Simulation summary

When V2B (I4/mcm) is calculated with PET-OMat-S (machine-learned potential), the formation energy is -0.53 eV per atom.